Computed values

* Ga3Al5Sb7As in P1: PET-OMat-S+D3(BJ) (machine-learned potential) cell volume per atom 28.2 Å³/atom
* PdNiGe$_2$ in Pmn2$_1$, no. 31, (100) surface plane, 3.6 Å film: r²SCAN electron work function 5.00 eV
* TiZrCN in P4mm, no. 99: SevenNet-0 (machine-learned potential) bulk modulus 241 GPa
* Hf$_5$Zr$_2$N$_7$ in R$\bar{3}$m, no. 166, Pb incorporated on the Hf sublattice (Pb$_\text{Hf}$) (site 2 of 3), 20% Pb: GGA-PBE mean density of states in a window of roughly ±0.4 eV centred on E$_F$ 0.215 states/eV per atom
* baddeleyite-type TiO2 in P21/c: GGA-PBE a-axis lattice constant 4.855 angstrom, b-axis lattice constant 4.907 angstrom, length of lattice vector c 5.102 angstrom, D$_{calc}$ 4.435 g cm⁻³, average nearest-neighbor distance 1.910 angstrom, angle between the a and c axes of the conventional cell 100.2 degrees; vs measured: density 4.72 g/cm³ (akaogiite)
* Zr$_5$Bi$_3$As in P6$_3$/mcm, no. 193, neutral Zr vacancy defect (v$_\text{Zr}$) (8-fold site), 36-atom cell: DFT-LDA mean density of states in a window of roughly ±0.4 eV centred on E$_F$ 0.598 states/eV per atom
* CuPt-ordered Ga2AsSb in R3m, neutral Sb vacancy, 52-atom cell: r²SCAN average nearest-neighbor outward relaxation at the defect site -0.333 angstrom, largest host-atom relaxation distance 0.632 angstrom
* HfZrTi2N4O2 in P1: GGA-PBEsol (remark: doubtful) harmonic mean of the directional hole effective masses 1.616 m0
* Ge2PBr, sheet: GGA-PBE E$_{vac}$ − E$_{CBM}$ 4.34 eV
* SnPbSe$_2$, 2D sheet: GGA-PBE (remark: doubtful: it includes the strain energy of another functional's geometry) formation energy -0.45 eV per atom
* In$_2$Ga$_3$P$_5$ in R3m, no. 160: GGA-PBEsol lowest zone-center optical phonon frequency (negative if imaginary) 42.94 cm-1
* Pt3TeSSe4 in Cm: GGA-PBEsol a-axis lattice constant 11.85 angstrom, b-axis lattice constant 3.780 angstrom, length of lattice vector c 8.193 angstrom
* zinc blende GaSb, (110) surface plane, 6.6 Å film: PBE+D3(BJ) E$_{vac}$ − E$_{CBM}$ 4.48 eV; vs measured: electron affinity 4.06 eV (single crystal, (110) face, photoelectric threshold minus gap)
* TlBiTe$_2$, slab model of the (11$\bar{2}$0) surface, about 11 Å thick, with Lu for the outermost Bi: HSEsol E$_{vac}$ − E$_{CBM}$ 3.95 eV
* luzonite-type InGa3P4 in P-43m: GW (G0W0@PBE) theoretical E$_{gap}$ 1.71 eV
* Sc2Al3InN6 in P1: GGA-PBE harmonic mean of the directional hole effective masses 1.133 m0, ScIn$_2$N$_3$–ScAl$_2$N$_3$ mixing energy (Cc endmembers as reference) 31.30 meV per atom